DFT results

Tl2CuIrCl6 (No. 146); r2SCAN+rVV10; net magnetization: 0.00 μ_B/atom
MgH2F4 (No. 43); r²SCAN; cell volume per atom: 9.8 A^3/atom
PbPt2O6 (P-31m); r2SCAN+rVV10; volumetric mass density: 10.18 g/cm3; cohesive energy per atom: 4.33 eV per atom
NaCaSb (No. 216); r2SCAN+rVV10; net magnetization: 0.00 μ_B/atom
monoclinic ScOF (P21/c), ion: Cu, by: interstitial; the learned potential PET-MAD (on structures that it relaxed and DFT didn't); MLIP-predicted Em(Cu_i): 1.53 eV
NaNb2O4 (No. 25); r²SCAN; max. atomic moment: 0.11 μ_B; Js: 0.04 T; spin polarization ratio at the Fermi energy (absolute value): 33 %; energy by which FM order is favored over the best competing order: 1 meV per magnetic atom
Pt2ZrAl (111) (No. 225); r²SCAN; specific surface energy: 1.31 J m⁻²
1T-zirconium disulfide (0001); rev-vdW-DF2; specific surface energy: 0.16 J m⁻²
Si: the Si(001) surface with 1 P and 1 H added, structure 863779; our DFT code (PBEsol); total energy change from the initial state: 0.10 eV
Sc3CdO (No. 221); r²SCAN; volumetric mass density: 5.04 g/cm3; energy above the convex hull of competing phases: -67 meV per atom; cohesive energy per atom: 4.72 eV per atom; Fermi-level density of states: 0.45 per eV per atom
molybdenum digermanide (MoGe2) (No. 62), (102) facet; r²SCAN; electron work function: 4.47 eV
barium hydroxide (Ba(OH)2) (No. 62); HSE; calculated Eg^dir: 5.91 eV
KWO3 (100) (No. 221); r²SCAN; specific surface energy: 1.12 J m⁻²
RhIn (B2) at In richness 0.6; VASP (PBEsol); {100} facet fraction: 15.1 %; share of the leading facets: 48.3 %; averaged work function: 4.50 eV
NbC/AlN/GaN structure under −2% strain with a 13-monolayer AlN barrier and In in channel plane 5; our DFT code (PBE) (remark: planes in order from the GaN); 2DEG density: 22.1 10¹²/cm²; average barrier height: 2.06 eV; minimum buckling height of the nitride planes: 0.60 Å; 2DEG depth: 10.3 Å; subband spacing: 0.958 eV
CuNbMoS4 (No. 6); r2SCAN, for its lowest face; E_surf: 0.55 J m⁻²